First-principles data

r²SCAN predicts that Y2AsSe (R-3m) has a ΔHf of -1.98 eV/atom.
r²SCANh predicts that orthorhombic CaZrO3 (Pnma) has a ΔHf of -3.62 eV/atom. Measurements on CaZrO3 (Pnma) find a formation enthalpy of -1765.2 kJ/mol, or -3.6591 eV/atom (298 K).
r²SCAN gives Tm2CO (C2/c) a ΔHf of -2.07 eV/atom.
ensemble Monte Carlo (on r²SCAN's valleys corrected by HSE06) gives Cd2CaP2 (P-3m1) a percentage fall in electron velocity from its maximum on doubling the field at 600 K of 6 %, a peak electron drift velocity at 600 K of 0.827 10⁷ cm/s, a field required for 90% of maximum electron velocity at 600 K of 39 kV/cm, a Monte Carlo electron mobility along the field at 600 K of 300 cm2/V·s, an electron ⟨E⟩ at 100 kV/cm, 600 K of 0.356 eV and an electron ⟨v⟩ over the first 50 nm travelled at F = 100 kV/cm and T = 600 K of 1.09 10⁷ cm/s.